cesium carbonate (P2$_{1}$/c, #14), N$_\text{O}$ defect (site 1 of 3), 1 of 12 replaced | MGGAC | net μ$_{spin}$ per cell 1.004 μ_B | largest atomic spin magnetic moment 0.607 μ_B
CdZnSnSe$_{4}$ (I$\bar{4}$, #82), Sb$_\text{Sn}$ defect, 1 of 5 replaced | PBEsol+SOC (remark: doubtful: the moment doesn't fit the electron count, so bands are partly filled on this k-mesh) | net μ$_{spin}$ per cell 0.745 μ_B | largest atomic spin magnetic moment 0.089 μ_B | maximum on-site orbital magnetic moment (absolute value) 0.003 μ_B
Mg$_{2}$CdZn$_{2}$O$_{5}$ (Imm2, #44), Mn$_\text{Zn}$ defect (site 1 of 2), 1 of 10 replaced | r²SCAN+rVV10 | net μ$_{spin}$ per cell 5 μ_B | largest atomic spin magnetic moment 4.169 μ_B
Rb$_{2}$GeCl$_{4}$Br$_{2}$ (I4/mmm, #139), neutral V$_\text{Ge}$ defect, simulation box of 36 atoms | r²SCAN+D3(BJ)-ATM | net μ$_{spin}$ per cell 4 μ_B | largest atomic spin magnetic moment 0.747 μ_B
cubic La2O3 (Ia-3), W substituting for La (site 1 of 2), 1 in 16 | mBEEF | net μ$_{spin}$ per cell 3 μ_B
AgF$_{6}$Fr$_{2}$Ga (Fm$\bar{3}$m, No. 225), neutral F vacancy ($\mathrm{V_{F}}$), 30-atom cell | r2SCAN meta-GGA | net μ$_{spin}$ per cell 0.926 μ_B | largest atomic spin magnetic moment 0.245 μ_B
3R β-CuCNS, vanadium at the copper position, with 6.25% vanadium | DFT (PBEsol) | net μ$_{spin}$ per cell 4 μ_B | largest atomic spin magnetic moment 2.153 μ_B
Li2PdBr6 (P-31m), neutral Li vacancy, 27-atom cell | rVV10 | net μ$_{spin}$ per cell 0.999 μ_B | largest atomic spin magnetic moment 0.115 μ_B